Q: What does LDA give for ZnSnTe₂ (P3m1, No. 156)?
A: The K0 is 27 GPa.

Q: What does PET-MAD-S 1.6 (machine-learned potential) give for Mg2Cd3ZnSe6 (P-4m2)?
A: The K0 is 50 GPa.

Task: estimate the PBEsol result for PdV₈ (I4/mmm, No. 139).
Answer: K0 205 GPa

Q: What does PBEsol give for Gd₂AsO₂ (I4/mmm, No. 139)?
A: The K0 is 77 GPa.

Task: estimate the r2SCAN result for InAlAg₂O₄ (C2/m, No. 12).
Answer: K0 145 GPa

Q: What does PBEsol give for Rb₃KSeTe (R3m, No. 160)?
A: The K0 is 14 GPa.

Q: What does PET-OMAD-S (machine-learned potential) give for NbTa₅C₃ (Cm, No. 8)?
A: The K0 is 259 GPa.

Q: What does PBEsol give for Ni₄VNb₃ (I4mm, No. 107)?
A: The K0 is 211 GPa.

Q: What does HSE06 give for PbNiCoCd (F-43m, No. 216)?
A: The K0 is 90 GPa.

Q: What does PBEsol give for ZnCdCaS₃ (Cm, No. 8)?
A: The K0 is 57 GPa.

Task: estimate the PET-MAD-S 1.6 (machine-learned potential) result for AlGaSc₃N₅ (I4mm, No. 107).
Answer: K0 204 GPa

Task: estimate the MACE-MPA-0 (machine-learned potential) result for FePb2 (P42/mnm) (remark: not the ground state).
Answer: K0 56 GPa

Task: estimate the MACE-MPA-0+D3(BJ) (machine-learned potential) result for Lu₄Sr₃O₉ (R32, No. 155).
Answer: K0 122 GPa

Task: estimate the SevenNet-0 (machine-learned potential) result for TaLaCaSrO₆ (Cm, No. 8).
Answer: K0 121 GPa

Task: estimate the HISS result for ScYSb₂O₈ (I-4m2, No. 119).
Answer: K0 149 GPa

Q: What does PBEsol give for Hf₄C₃O (Cmmm, No. 65)?
A: The K0 is 244 GPa.